Computed values

Within PBEsol ΔSCF on r²SCAN+rVV10 geometries, a surface Ru atom (bonded to 9 Ru, and to S of the adsorbate; 0.1 Å above the adsorbate-free surface's top heavy atom) beside intact adsorbed COS on bare Ru(0001) (coverage 0.99 per nm²) (remark: its lab check passed, but had no case like this; at best metastable, as a reacted form is lower) is found to have a Ru 3d5/2 core-level binding energy (CLBE, Fermi-level reference, aligned to one measured peak) of 279.74 eV and a XPS chemical shift of Ru 3d5/2 from the substrate component of -0.25 eV.